| compound | symmetry | theory | remark | result |
|---|---|---|---|---|
| Fe2RbS3 | Cmcm, #63 | r2SCAN meta-GGA | - | TMF 1900 K; Weiss temperature θW -1530 K; magnon bandwidth 283 meV; highest magnon speed 95 km s⁻¹ |
| MoYCa2O6 | P21/c, #14 | r²SCAN+U | - | TMF 12 K; Weiss temperature θW 12 K; magnon bandwidth 19 meV |
| Ca4GdO(BO3)3 (gadolinium calcium oxoborate) | Cm, #8 | r2SCAN meta-GGA | - | TMF 7.8 K; Weiss temperature θW -7.8 K; magnon bandwidth 0.58 meV; highest magnon speed 0.31 km s⁻¹ |
| Mn2Ba3Ge4O14 | C2, #5 | r²SCAN+U | - | TMF 137 K; Weiss temperature θW 137 K; magnon bandwidth 38 meV |
| MnTi4Sb2 | I4/mcm, #140 | r2SCAN meta-GGA | - | TMF 1050 K; Weiss temperature θW 1050 K; magnon bandwidth 366 meV |
| Mn3Ta2Ti | P4/mmm, #123 | r2SCAN meta-GGA | - | TMF 173 K; Weiss temperature θW 173 K; magnon bandwidth 243 meV |
| V4SiSb2 | I4/mcm | r2SCAN meta-GGA | With all its spins parallel, the crystal lies 89 meV per spin above this order in r2SCAN, which is far less than in the model. So its spins don't follow the model, and none of these values can be relied on | TMF 1300 K; Weiss temperature θW -1670 K; magnon bandwidth 513 meV; highest magnon speed 160 km s⁻¹ |
| RhSrO3 | Cmcm, #63 | r2SCAN meta-GGA | - | TMF 294 K; Weiss temperature θW 294 K; magnon bandwidth 314 meV |